VOF2 (Fdd2) by r2SCAN meta-GGA → maximum spin polarization of the current over all directions 0.0 %, maximum altermagnetic splitting ΔE_max 0.00 eV, average altermagnetic spin splitting 0.000 eV, stabilization energy of the best altermagnetic state over the best non-altermagnetic state -2.2 meV per magnetic atom